Q: What does rev-vdW-DF2 give for cyclo[C(CC)CCH(O)CHCHCH] adsorbed on Mo(111)?
A: The closest C(ads)–Mo(surf) contact is 2.05 Å, the closest O(ads)–Mo(surf) contact is 1.91 Å, the longest carbon-carbon bond length in the adsorbate is 1.53 Å and the C–O bond length in the adsorbate is 1.41 Å.

Q: What does r2SCAN give for the V_Ni–Cl complex in nickel monoaluminide (Pm-3m, #221) (Cl coordination: 8 Al + 6 Ni, vacancy E_f included, Cl ref.: HCl with H2 evolved, Ni ref.: pure element) (remark: not checked against measurements)?
A: The heat of solution without zero-point correction is 4.74 eV and the solution energy E_sol including zero-point energy is 4.71 eV.